Simulation summary

[r2SCAN] m-HfO2, Ru substituting for Hf, total spin moment of 2 μB in the 0 charge state and 1 μB in the -1 charge state (remark: the host also self-traps holes; from an extrapolated curve; such barriers missed their lab check, and real ones can be far lower): classical barrier for hole capture at charge state -1 (configuration-coordinate diagram) = 0.72 eV